Calculated properties

MACE-MPA-0+D3(BJ) (machine-learned potential) run on ordered Hf0.75Zr0.25O2 (#166) (remark: without LO-TO splitting) finished: highest phonon wavenumber at q = 0 (without LO–TO splitting) = 661 cm⁻¹
PBEsol run on CuAu2Sn4 (#166) (remark: without LO-TO splitting) finished: highest phonon wavenumber at q = 0 (without LO–TO splitting) = 202 cm⁻¹
PET-MAD-S 1.6 (machine-learned potential) run on Ga5AlP2Sb4 (#5) (remark: without LO-TO splitting) finished: highest phonon wavenumber at q = 0 (without LO–TO splitting) = 396 cm⁻¹
PET-OMat-S (machine-learned potential) run on Au3AgIn2 (#156) (remark: without LO-TO splitting) finished: highest phonon wavenumber at q = 0 (without LO–TO splitting) = 155 cm⁻¹
PET-OMat-S (machine-learned potential) run on PdCuIn2Bi4 (P3m1) (remark: without LO-TO splitting) finished: highest phonon wavenumber at q = 0 (without LO–TO splitting) = 141 cm⁻¹
MACE-MPA-0 (machine-learned potential) run on CaAl2ZrO6 (#123) (remark: without LO-TO splitting) finished: highest phonon wavenumber at q = 0 (without LO–TO splitting) = 818 cm⁻¹
MACE-MPA-0 (machine-learned potential) run on ScLu2TaO7 (#63) (remark: without LO-TO splitting) finished: highest phonon wavenumber at q = 0 (without LO–TO splitting) = 901 cm⁻¹
PET-OMat-S (machine-learned potential) run on Cu3AgZn (#15) (remark: without LO-TO splitting) finished: highest phonon wavenumber at q = 0 (without LO–TO splitting) = 221 cm⁻¹
SevenNet-0 (machine-learned potential) run on Ta4Nb5 (#164) (remark: without LO-TO splitting) finished: highest phonon wavenumber at q = 0 (without LO–TO splitting) = 136 cm⁻¹
PBEsol run on Nb2MoSiGe5 (C2) (remark: without LO-TO splitting) finished: highest phonon wavenumber at q = 0 (without LO–TO splitting) = 367 cm⁻¹
PBEsol run on CaWSe4 (I41/a) (remark: without LO-TO splitting) finished: highest phonon wavenumber at q = 0 (without LO–TO splitting) = 311 cm⁻¹
SevenNet-l3i5 (machine-learned potential) run on Re3P (#82) (remark: without LO-TO splitting) finished: highest phonon wavenumber at q = 0 (without LO–TO splitting) = 423 cm⁻¹
r2SCAN run on NaHTe (#11) (remark: without LO-TO splitting) finished: highest phonon wavenumber at q = 0 (without LO–TO splitting) = 2053 cm⁻¹
Stillinger-Weber (force field) run on ordered ZnS0.2Te0.8 (#44) (remark: without LO-TO splitting) finished: highest phonon wavenumber at q = 0 (without LO–TO splitting) = 411 cm⁻¹
PBEsol run on Nb2NiBi (#11) (remark: without LO-TO splitting) finished: highest phonon wavenumber at q = 0 (without LO–TO splitting) = 232 cm⁻¹
PET-OMat-S (machine-learned potential) run on Zr2MoGe6 (#21) (remark: without LO-TO splitting) finished: highest phonon wavenumber at q = 0 (without LO–TO splitting) = 255 cm⁻¹